Computed values

PbMg2O4 [Imma] by r²SCAN => compression modulus 131 GPa
zirconium aluminum carbide (Zr5Al3C) [#193] by r²SCAN => compression modulus 109 GPa